1. Cr2WMoN4 (P3m1), +1.6% biaxial strain in the (0001) plane: DFT-PBE strain normal to the (0001) plane -0.792 %
2. ordered In0.5Ga0.5Se0.5Te0.5 (P-3m1, #164), ε_biax = -1% in the (0001) plane: PBE+D3(BJ) strain normal to the (0001) plane 0.781 %
3. Zr4CdAlC2 (P-6m2), +0.75% biaxial strain in the (0001) plane: DFT-PBE strain normal to the (0001) plane -0.400 %
4. TaTiN2 (P-6, #174), ε_biax = +0.75% in the (0001) plane: DFT-PBEsol strain normal to the (0001) plane -0.322 %